{"compound": "Fr2EuF4", "space_group": "I4/mmm, tetragonal", "method": "DFT (r2SCAN)", "DOS at EF [per eV per atom]": 0.40}
{"compound": "CaPd4Zn8", "space_group": "I4/mmm, tetragonal", "method": "DFT (r2SCAN)", "DOS at EF [per eV per atom]": 0.39}
{"compound": "PdTeSe", "space_group": "P3m1, trigonal", "method": "r2SCAN+rVV10", "DOS at EF [per eV per atom]": 0.43}
{"compound": "LaPdAuSn", "space_group": "P-6m2, hexagonal", "method": "DFT (r2SCAN)", "DOS at EF [per eV per atom]": 0.51}
{"compound": "Y12Ni6Sn", "space_group": "Im-3, cubic", "method": "DFT (r2SCAN)", "DOS at EF [per eV per atom]": 0.86}
{"compound": "chromous phosphide", "space_group": "Pnma, orthorhombic", "method": "DFT (r2SCAN)", "DOS at EF [per eV per atom]": 0.29}
{"compound": "Zr2Ta4Zn3C3", "space_group": "C2/c, monoclinic", "method": "DFT (r2SCAN)", "DOS at EF [per eV per atom]": 0.44}
{"compound": "Ag2SbTeSe4", "space_group": "C2/c, monoclinic", "method": "DFT (r2SCAN)", "DOS at EF [per eV per atom]": 0.36}
{"compound": "La2IrPdZn", "space_group": "P4/nmm", "method": "DFT (r2SCAN)", "DOS at EF [per eV per atom]": 0.46}
{"compound": "LuRuGe", "space_group": "Pnma, orthorhombic", "method": "DFT (r2SCAN)", "DOS at EF [per eV per atom]": 0.77}
{"compound": "La3Mg2Ga", "space_group": "P-3m1, trigonal", "method": "DFT (r2SCAN)", "DOS at EF [per eV per atom]": 1.00}
{"compound": "Sc2PdGa8", "space_group": "P4/mmm", "method": "DFT (r2SCAN)", "DOS at EF [per eV per atom]": 0.30}
{"compound": "SrZnAl2", "space_group": "Cmcm, orthorhombic", "method": "DFT (r2SCAN)", "DOS at EF [per eV per atom]": 0.30}
{"compound": "Hf2N", "space_group": "P-3m1", "method": "DFT (r2SCAN)", "DOS at EF [per eV per atom]": 0.71}
{"compound": "RbMo3Te3", "space_group": "P63/m, hexagonal", "method": "r2SCAN+rVV10", "DOS at EF [per eV per atom]": 0.12}
{"compound": "La3Al4Si4", "space_group": "Immm, orthorhombic", "method": "DFT (r2SCAN)", "DOS at EF [per eV per atom]": 0.52}